rev-vdW-DF2//r2SCAN+rVV10 gives the etch reaction AlF3(s) + pyridine(g) → AlF3(py)(g) (py = pyridine) of bulk solid AlF₃ [R-3c] (remark: only r2SCAN+rVV10 has a lab check's verdict) an energy of the overall reaction per atom removed of 0.99 eV.
HSE06-D3(BJ)//r2SCAN+rVV10 gives the reaction Zr* + 4 F* + SiI4(g) → Zr vacancy + ZrF3I(g) + SiFI3(g) at a top Zr atom (originally bonded to 6 F) on beta-ZrF₄ (1̄11) (surface unit cell of 1.80 nm²) (remark: r2SCAN+rVV10 missed its lab check on which materials etch) an energy of the overall reaction per atom removed of 2.28 eV.
ωB97M-V//r2SCAN+rVV10 gives the reaction Hf* + 4 F* + 3 CH3COOH(g) → Hf vacancy + HfF(CH3COO)3(g) + 3 HF(g) at a top Hf atom (originally bonded to already come out onto the surface, 6.3 Å from its site, and has 6 F) on surface-fluorinated monoclinic HfO₂(1̄11) (F coverage: 18.3 atoms/nm²) (restructured surface, 1.31 nm² supercell) (remark: r2SCAN+rVV10 missed its lab check on which materials etch; the surface has many rebuilt forms, and lower ones may exist; the surface is metastable, as it has a lower form) an energy of the overall reaction per atom removed of 2.96 eV.
r2SCAN+rVV10 predicts that the reaction Zr* + 4 F* + 3 HCl(g) → Zr vacancy + ZrFCl3(g) + 3 HF(g) at a top Zr atom (originally bonded to 6 F) on beta-ZrF₄ (100) (surface unit cell of 1.54 nm²) (remark: this method missed its lab check on which materials etch) has an energy of the overall reaction per atom removed of 4.04 eV.
RPBE//r2SCAN+rVV10 predicts that the reaction Al* + 3 F* + 2 C2H6(g) → Al vacancy + AlF(C2H5)2(g) + 2 HF(g) at a top Al atom (originally bonded to 3 O and 3 F) on fluorinated α-Al2O3(0001), with 15.3 F per nm² (1.37 nm² cell) (remark: r2SCAN+rVV10 missed its lab check on which materials etch) has an energy of the overall reaction per atom removed of 6.24 eV.
ωB97M-V//r2SCAN+rVV10 gives the reaction Hf* + 4 F* + pyridine(g) → HfF4(py)(g) (py = pyridine) at the added Hf atom (originally bonded to 6 F) on HfF4(100) with one added HfF4 unit (1.52 nm² cell) (remark: not checked against measurements) an energy of the overall reaction per atom removed of 0.98 eV.